Calculated properties

crystal & space group & system & functional & γ_surf [J/m^2] \\
\hline
Sc2SiSe & R-3m & (11-20) surface, 3.8 Å film & PET-OMAD-S (machine-learned potential) & 1.21 \\
Ca4Al2N & I4_1/amd & (110) surface, 6.8 Å slab & DFT (PBEsol) & 0.98 \\
FeCo4Ga5 & P4/mmm & (101) surface, 11.1 Å slab & DFT (PBEsol) & 2.47 \\
Sc2N & I4_1/amd & (001) surface, 7.1 Å slab & DFT (r2SCAN) & 1.34 \\